Simulation summary

Within r2SCAN+rVV10, KLi$_{2}$VS$_{4}$ (Ama2, orthorhombic) is found to have a conduction-band effective mass of 3.10 m0.